Calculated properties

Formula  Symmetry  System  Theory  Theoretical smallest direct gap [eV]  Energy relative to the unstrained structure [meV/atom]  Mean in-plane stress (negative in compression) [GPa]
monoclinic BaBiO<sub>3</sub>  C2/m, #12  (001) biaxial strain, ε<sub>∥</sub> = +2%, ε<sub>⊥</sub> = 0  HSE12s  2.183  11.02  5.181